DFT results

formula; system; functional; remark; result
vapor-phase ligand metathesis of SnCl₂ with Al(C₂H₅)₃ giving Sn(C₂H₅)Cl and Al(C₂H₅)₂Cl; -; ωB97M-V//ωB97X-D3(BJ); not checked against measurements; transition-state enthalpy at 298 K (relative to the separated reactants, singlet path, step 2 of 2) -75.2 kJ/mol
hafnon (hafnium(IV) silicate); complex formed by P incorporated on the Si sublattice and Ti incorporated on the Hf sublattice, charge -2, spin 1/2, about C1 symmetry, nucleus: O with 1 Si at 1.62 Å, 1 Ti at 2.05 Å and 1 Hf at 2.21 Å, 2.05 Å from the atom with the most spin; PBEsol on HSE06 geometries; the sign means little, as η is near 1; quadrupole coupling eQVzz/h of ¹⁷O 2.28 MHz